DFT results

With HSE, we obtain for a Si atom (bonded to 3 O at 1.62 to 1.64 Å and 1 Si at 2.39 Å; 1.7 Å from the defect's centre; 4.3 Å into the amorphous SiO2 from the interface at the N face (000-1) of GaN) at an O vacancy (charge 0; 2.7 Å into the amorphous SiO2 from the interface at the N face (000-1) of GaN) in a stack of SiO2 on the polar faces of GaN (remark: one small model of the interface) an intrinsic-atomic-orbital (IAO) charge of Si (ground state) of 1.43 e.